Au2BaS4Sn [C2221, orthorhombic] by HSEsol => cell volume per atom 25.1 Å3/atom